| Formula | Space group | Theory | Remark | Energy of formation [eV/atom] |
|---|---|---|---|---|
| monoclinic SnSi2Se6 | C2/c, monoclinic | DFT (r2SCAN) | - | -0.4 |
| Li2BaAs2 | I4/mmm | MS2 | doubtful: it includes the strain energy of another functional's geometry | -1.0 |